Simulation summary

The reaction O-H* + W(NtBu)2(NMe2)2 → O-W(NtBu)2(NMe2)* + HNMe2 (first ligand exchange) on amorphous InGaZnO$_4$ with a surface OH density of 6.9 nm⁻² (1.16 nm² supercell) was studied in r2SCAN+rVV10 (remark: one patch of a glass that a learned potential made), where its ZPE correction to E$_{ads}$ (before reaction) equals -0.01 eV and its zero-point energy correction to the reaction energy (separated reactants to separated products) equals 0.04 eV.
Within CCSD(T)//ωB97X-D3(BJ), the gas-phase dissociative electron attachment e⁻ + AsMe2(NHtBu) → AsMe(NHtBu)⁻ + CH3 (remark: not checked against measurements) is found to have a thermochemical threshold E$_{th}$(0 K) of 1.87 eV.
Within HSE06 on r2SCAN geometries, an O atom (bonded to 3 Ga; 3.24 Å from the defect) at interstitial H (charge -1; as a hydroxyl; nearest metals Ga at 2.5 Å, Ga at 2.7 Å, Ga at 3.1 Å, Ga at 3.3 Å and Ga at 3.3 Å) in amorphous GaZnO_x (Ga/Zn = 2/1) (remark: such values missed their lab check; a learned potential made the glass; metals trap two of the electrons; includes a lasting rearrangement of the glass) is found to have a ¹⁷O QCC (C_Q) of 6.02 MHz.
Within LAK on r2SCAN geometries, an O atom (bonded to 1 In, 1 Ga and 1 Zn at 1.84 to 2.07 Å) in amorphous InGaZnO_x (In/Ga/Zn molar ratio 1/2/1) (no defects, quench #7) (remark: such values missed their lab check; a learned potential made the glass) is found to have a ¹⁷O QCC (C_Q) of -3.55 MHz.
Within r2SCAN+rVV10, an isolated Ir adatom at the A-type step (square microfacet) of Hf(0001) (remark: the slab's magnetism may be an artefact) is found to have a total-energy difference, adatom at the base of the step minus adatom on the terrace of -1.016 eV.
Within r2SCAN on r2SCAN+rVV10 geometries, a Hf atom (bonded to O and 11 C, and to O of the surface) of intact adsorbed Hf(MeCp)2Me(OMe) on amorphous Al$_2$O$_3$ with 7.2 OH groups/nm² (coverage 0.45 × 10¹⁴ cm⁻²) (remark: one small patch, and a learned potential made the glass; the surface is metastable, as it has a lower form; a bond of the surface opens) is found to have a Hf Bader charge (ground state) of 2.25 e, a Bader charge on core-ionised Hf, counting the hole's positive charge of 2.15 e and a core-hole-induced increase in the adsorbate's Bader electron count (overestimates CT) of 0.13.
Within r2SCAN, Mo$_{i}$ in cubic nickel disilicide (NiSi$_2$) (space group Fm$\bar{3}$m) is found to have a q$_{Bader}$(Mo) of 0.14 e, a magnetic moment on the Mo atom of 0 μB, a trace of the relaxation volume tensor of 13.7 Å3, a shortest Mo-Si interatomic distance of 2.48 Å and a shortest Mo-Ni interatomic distance of 2.76 Å.
Within PBEsol, a 4-atom Nb cluster on the bare GaAs(110) surface (lowest-energy geometry found, no chemical reaction with the support) (remark: the same calculation in r2SCAN+rVV10 missed its lab check; a much lower form counts as reacted only by a slightly stretched bond; a larger cell may hold a lower, longer shape; rests on an intact structure that is metastable against reacting with the surface; the program warned about an electronic state; the flat form isn't level) is found to have a binding energy per atom relative to free atoms (positive = bound) of 6.22 eV.